{"compound": "NiIr3Ga4", "space_group": "I4/mmm", "method": "DFT (r2SCAN)", "3d-projected electron count per Ni site in the occupied bands": 8.9, "centroid of the occupied Ni 3d PDOS (EF = 0) [eV]": -2.04, "5d-projected electron count per Ir site in the occupied bands": 8.1, "centroid of the occupied Ir 5d PDOS (EF = 0) [eV]": -3.21, "4s-projected electron count per Ga site in the occupied bands": 1.0, "centroid of the occupied Ga 4s PDOS (EF = 0) [eV]": -8.25}
{"compound": "K₂UO₂Br₄", "space_group": "C2/m", "method": "r2SCAN+rVV10", "3p-projected electron count per K site in the occupied bands": 6.0, "K 3p-band center vs. VBM (occupied states) [eV]": -11.91, "6d-projected electron count per U site in the occupied bands": 1.9, "U 6d-band center vs. VBM (occupied states) [eV]": -2.91, "5f-projected electron count per U site in the occupied bands": 2.8, "U 5f-band center vs. VBM (occupied states) [eV]": -1.88}
{"compound": "Ca₂Ge₃", "space_group": "Cmcm", "method": "DFT (r2SCAN)", "4s-projected electron count per Ge site in the occupied bands": 1.5, "centroid of the occupied Ge 4s PDOS (EF = 0) [eV]": -8.56, "4p-projected electron count per Ge site in the occupied bands": 3.3, "centroid of the occupied Ge 4p PDOS (EF = 0) [eV]": -2.90}
{"compound": "FeCoAl₂", "space_group": "Pmma", "method": "DFT (r2SCAN)", "3d-projected electron count per Fe site in the occupied bands": 7.0, "centroid of the occupied Fe 3d PDOS (EF = 0) [eV]": -2.23, "3d-projected electron count per Co site in the occupied bands": 8.1, "centroid of the occupied Co 3d PDOS (EF = 0) [eV]": -1.98, "3p-projected electron count per Al site in the occupied bands": 2.4, "centroid of the occupied Al 3p PDOS (EF = 0) [eV]": -4.27}